Simulation summary

- Si2N2O (Cmc21), Ni on Si's site, charge -1, spin 3/2, about C1 symmetry, nucleus: Ni with 1 O at 1.78 Å and 3 N at 1.87 to 1.88 Å, part of the defect and with the most spin: HSE06 (remark: not checked against measurements) nuclear quadrupole coupling constant e²qQ/h of ⁶¹Ni 22.7 MHz, asymmetry parameter of the electric-field-gradient (EFG) tensor 0.28